Crystal	Case	Functional	Remark	Result
bare Cu(111) versus AlN(0001), with NH2 on three in four of the top Al atoms and NH3 on the rest	initial uptake of HfCl4 after the inhibitor acetylacetone (enol) (100 Pa; a full layer wherever it stays), precursor at 10 Pa	transition-state theory on r²SCAN+rVV10 (no better than guessing on published processes)	this method missed its lab check on sticking probabilities; first steps on ideal surfaces, not a film's selectivity; this approach missed its lab check on selectivity; uptake on Cu(111) may be too high	log10 of the uptake rate on Cu(111) over that on AlN (150 °C) 0.0; log10 of the uptake rate on Cu(111) over that on AlN (250 °C) 0.0; log10 of the uptake rate on Cu(111) over that on AlN (350 °C) 0.2
otherwise H-terminated Si(111)	reaction SiHCl3(g) → SiHCl2* + Cl* (dissociative adsorption) at two neighbouring top atoms (bare Si and bare Si), cell cross-section 1.15 nm² parallel to the surface	r²SCAN+rVV10	this method missed its lab check on barriers	activation barrier (from the adsorbed state) 0.33 eV; transition-state energy (relative to the separated reactants) 0.00 eV; reverse barrier 2.53 eV; overall barrier (largest rise from any state to a later one) 0.33 eV
α-PbO₂-type TiO₂ with 2 Al substituted for Ti and 1 O vacancy per 16 formula units	lowest-energy configuration found, zero stress, space group P1	HSE06 on r²SCAN+rVV10 geometries	not checked against measurements; the α-PbO2-type cell's phonons weren't tested	calculated band gap 4.2 eV
one Cu atom adsorbed on a freestanding 1H-MoS₂ monolayer bearing one upper-surface V_S, at 4% biaxial tension	at its adsorption site for approach from above, sheet supercell of 80 atoms	HSE06+rVV10 on r²SCAN+rVV10 geometries	-	highest filled level relative to the vacuum (on the atom's side) -5.98 eV; lowest empty level relative to the vacuum (on the atom's side) -5.05 eV
aqueous [Ag(C5H7O2)(H2O)]	linear, singlet, ligand bound by 1 C; ligand, in any protonation state: acetylacetonate	B3LYP-D4/C-PCM with no outer waters	-	O-H bond length of the most positive H 0.972 Å; zero-point energy 352.4 kJ/mol; coordination number of Ag 2
geminal-silanol-terminated α-quartz SiO₂(0001) (9.7 OH nm⁻²)	etch step (*O)SiF3 + MeOH(g) → *OH + SiF3(OCH3)(g) (MeOH breaking the last Si-O back bond; once the site has reacted with 1 HF), computational cell spanning 1.44 nm² in the surface plane	HSE06-D3(BJ)//r²SCAN+rVV10	not checked against measurements	adsorption energy before reaction (negative if bound) -0.56 eV; reaction energy (from the separated reactants to the separated products) 0.30 eV; reaction energy (from the separated reactants to the separated products, at the best site found) 0.05 eV; reaction energy (from the separated reactants to the adsorbed products, before desorption) -0.02 eV
gas-phase dissociation WO2Me2⁺ → WO2Me⁺ + CH3	-	ωB97M-V//ωB97X-D3(BJ)	not checked against measurements	dissociation energy at 0 K 1.67 eV
SiO₂/Si(110)	O vacancy (charge 0; 4.7 Å into the amorphous SiO2 from the interface; nearest its centre are Si at 1.1 Å, Si at 1.4 Å and O at 2.1 Å) in a stack	PBEsol on HSE06 geometries	atoms' shifts narrowly missed their lab check; one small model of the interface	initial-state O 1s binding-energy shift caused by the defect (one atom 3.3 Å from the defect's centre) -0.02 eV; initial-state Si 2p binding-energy shift caused by the defect (one atom 3.4 Å from the defect's centre) 0.03 eV; initial-state Si 2p binding-energy shift caused by the defect (one atom 3.6 Å from the defect's centre) 0.03 eV; initial-state O 1s binding-energy shift caused by the defect (one atom 3.6 Å from the defect's centre) -0.07 eV; initial-state Si 2p binding-energy shift caused by the defect (one atom 3.7 Å from the defect's centre) -0.08 eV
In-Ga-Zn oxide (amorphous, 1:2:1 metal atomic ratio)	O atom (of a hydroxyl; neighbours Ga at 1.88 Å (which has 4 O), Ga at 2.04 Å (5 O); H at 0.966 Å; 0.97 Å from the defect) at interstitial H (charge -1; as a hydroxyl; nearest metals Ga at 2.5 Å, Ga at 2.6 Å, Ga at 2.9 Å, Ga at 3.0 Å and Zn at 3.2 Å)	r2SCAN	not checked against measurements; a learned potential made the glass; metals trap two of the electrons, and in HSE06 such forms are almost never as stable as charge +1; without the cell's charged background, about 0.2 eV higher per unit of positive charge; with the core hole its sign may differ	initial-state O 1s binding-energy shift (relative to its element's mean in the defect-free film) 0.93 eV; initial-state O 1s binding-energy shift (relative to the same atom without the defect) 0.80 eV
W(110): cyclo[CH(O)CH₂CH₂CHCHCH]* → cyclo[CCHCH(O)CH₂CH₂CH]* + H*	-	rev-vdW-DF2	this method missed its lab check	activation barrier from the adsorbed reactant 0.42 eV
zirconium-doped R3m InGaZnO₄ with a dopant concentration of 1.4×10²¹ cm⁻³ (11.1% of the zinc sites)	gallium and zinc occupying different crystal layers, neutral dopant superlattice, r2SCAN cell parameters of the undoped host, SOC excluded	HSE06 on r²SCAN geometries	this method missed its lab check	rise of the absorption edge (undoped host with as many electrons in rigid bands) 1.902 eV; optical effective mass (undoped host with as many electrons in rigid bands) 0.619 m_e; unscreened plasma energy (undoped host with as many electrons in rigid bands) 2.46 eV
MoOCl₄ on an otherwise clean Cu(111) surface	non-dissociative adsorption, θ = 1.14 nm⁻²	rev-vdW-DF2	at best metastable, as a reacted form is lower in r2SCAN+rVV10	shortest bond from adsorbate Cl to surface Cu 2.38 Å